When CrVO4-type VPO4 (space group Cmcm) is calculated with r²SCAN+U+rVV10, the magnetic moment per atom is 0.00 μ_B/atom.
When a H interstitial defect in AgIn3As2Te2 (space group #115) is calculated with the study of a defect (r²SCAN+rVV10, against HSE06's band edges), the E_f(defect) at E_F = (E_V + E_C)/2 for the most favorable chemical potentials is 1.44 eV.
When SmMn6Sn6 (10-10) (space group #191) is calculated with RPBE, the surface formation energy is 0.89 J/m².
When Co2AlSi (space group #225) is calculated with DFT-r2SCAN, the bulk modulus K is 222 GPa.
We ran the study of a defect (r²SCAN+rVV10, against HSE06's band edges, with one trapped carrier's self-interaction removed) on Zn substituting for In in Ba4In2Te2Se5 (space group #127) and found that its E_f(defect) at E_F = (E_V + E_C)/2 for the most favorable chemical potentials is -0.09 eV.
We ran r²SCAN, for its lowest face on Ba2Ni5Ge4 (space group #12) and found that its surface energy γ is 0.52 J/m² and its electron work function is 2.03 eV.
We ran DFT-r2SCAN on TaVW (space group I4mm) and found that its bulk modulus K is 232 GPa.
We ran G0W0 with spin-orbit coupling on Zn3BeTe4 (space group #121) and found that its computed electronic band gap is 2.82 eV.
We ran RPBE on the (10-10) surface of Zr2InN (space group P63/mmc) and found that its E_ad of H using RPBE is -0.57 eV, its OH adsorption energy (RPBE) is -1.512 eV and its relative adsorption energy E_ad(H) − E_ad(OH) at the RPBE level is 0.94 eV.
We ran the study of a defect (r²SCAN+rVV10, against HSE06's band edges) on a H interstitial defect in Mg2CdSeS2 (space group #36) and found that its E_f(defect) at E_F = (E_V + E_C)/2 for the most favorable chemical potentials is 1.69 eV.
We ran DFT-r2SCAN on La3Ni4P4 (space group #71) and found that its volume is 17.3 Å3/atom.
When ScV2O4 (space group #141) is calculated with r²SCAN, with faces that a learned potential relaxed and DFT didn't, the energy of formation of a 5 nm nanocrystal based on surface slabs optimised with an ML potential instead of DFT is -2.820 eV/atom.